Simulation summary

Hg6S5Se (P31m) was studied in Stillinger-Weber (force field), where its elastic stiffness constant C44 equals 20.98 GPa, its Poisson's ratio (Voigt–Reuss–Hill average) equals 0.341, its longitudinal sound speed in the polycrystalline material equals 3.515 km s⁻¹, its shear sound speed (polycrystalline) equals 1.726 km s⁻¹ and its elastic-constant Debye temperature TD equals 195.8 K.

Within PET-OMat-S (machine-learned potential), Cu8Al (I4/mmm) is found to have an elastic stiffness constant C44 of 76.88 GPa, a Poisson's ratio (Voigt–Reuss–Hill average) of 0.339, a longitudinal sound speed in the polycrystalline material of 4.980 km s⁻¹, a shear sound speed (polycrystalline) of 2.458 km s⁻¹ and an elastic-constant Debye temperature TD of 358.2 K.

Within PET-OMat-S (machine-learned potential), Hf2PtNiGe2 (P-4m2) is found to have an elastic stiffness constant C44 of 79.04 GPa, a Poisson's ratio (Voigt–Reuss–Hill average) of 0.292, a longitudinal sound speed in the polycrystalline material of 4.532 km s⁻¹, a shear sound speed (polycrystalline) of 2.456 km s⁻¹ and an elastic-constant Debye temperature TD of 310.2 K.

Pd5SbGe (P4/mmm) was studied in MACE-MPA-0 (machine-learned potential), where its elastic stiffness constant C44 equals 51.20 GPa, its Poisson's ratio (Voigt–Reuss–Hill average) equals 0.355, its longitudinal sound speed in the polycrystalline material equals 4.319 km s⁻¹, its shear sound speed (polycrystalline) equals 2.046 km s⁻¹ and its elastic-constant Debye temperature TD equals 268.3 K.